the aqueous conversion of [Bi(C2H5O7P2)(OH)(H2O)4]⁻ (distorted pentagonal bipyramidal, singlet, ligand bound by 2 phosphoryl O, protonated at alcohol O and phosphoryl O) to [Bi(C2H4O7P2)(H2O)2]⁻ (square pyramidal, singlet, ligand bound by 1 alcohol O and 2 phosphoryl O, protonated at phosphoryl O) (balanced by liquid water; ligand, in any protonation state: 1-hydroxyethane-1,1-diphosphonate) was studied in ωB97M-V/SMD//B3LYP-D4 with no outer waters (remark: not checked against measurements), where its standard Gibbs energy change at 25 °C equals -18.8 kJ/mol.
the aqueous conversion of [TiOF2(OH)2]²⁻ (distorted square pyramidal, singlet) to [TiF2(OH)4]²⁻ (octahedral, singlet) (balanced by liquid water) was studied in LC-ωPBE-D3(BJ)/SMD//B3LYP-D4 with no outer waters (remark: not checked against measurements), where its standard Gibbs energy change at 25 °C equals 28.0 kJ/mol.
Within LC-ωPBE-D3(BJ)/SMD//B3LYP-D4 with no outer waters, the aqueous conversion of [TiO(NH3)(H2O)4]²⁺ (octahedral, singlet) to [Ti(NH3)(OH)2(H2O)3]²⁺ (octahedral, singlet) (stoichiometry completed with H₂O(l)) (remark: not checked against measurements) is found to have a standard Gibbs energy change at 25 °C of 15.6 kJ/mol.
Within r2SCAN-D4/SMD//B3LYP-D4 with no outer waters, the aqueous conversion of [MoO(OH)5]²⁻ (distorted octahedral, doublet) to [MoO2(OH)3]²⁻ (trigonal bipyramidal, doublet) (stoichiometry completed with H₂O(l)) (remark: not checked against measurements) is found to have a standard Gibbs energy change at 25 °C of -11.8 kJ/mol.